Computed values

## beta-Si3N4 (P63/m, no. 176), Hf_Si, charge state q = 0
r2SCAN meta-GGA results
Hf–N distance to the 3 nearest N neighbors: 1.98 Å
k_stretch(Hf–N) for the 3 nearest N atoms: 20.0 eV/Å²
distance between Hf and its 4th closest N neighbour: 1.99 Å
Hf–N stretching force constant for the 4th nearest N atom: 18.2 eV/Å²